formula & system & theory & remark & (+5/+4) charge transition level above the VBM of amorphous In$_2$O$_3$ [eV] \\
\hline
O vacancy with added N near the amorphous HfO$_2$/amorphous In$_2$O$_3$ interface & z = 1.3 Å into amorphous In$_2$O$_3$, with z = 0 at interface 1 & r²SCAN & one site in one model; the glass itself may hold the carrier; the passivant doesn't stay bonded at the defect; the defect moves or rebonds away from this site; includes a wider rearrangement of the stack; an unsure charge correction; the same calculation in HSE06 missed its lab check & 0.72 \\